Computed values

[GW (G₀W₀@PBE)] W₃MoSe₆Te₂ (P3m1, No. 156): calculated smallest direct gap = 1.513 eV
[GGA-PBEsol] LiPd intermetallic (R3̄m, No. 166): calculated band gap = 0.0 eV